When Ni substituting for Si at the (131) twin boundary in C54 TiSi2 (1.37 solute atoms per nm², with a the shortest axis and c the longest) is calculated with RPBE (remark: not checked against measurements), the E_seg at the most stable site vs. the same site type in bulk TiSi₂ (negative if bound) is -1.08 eV.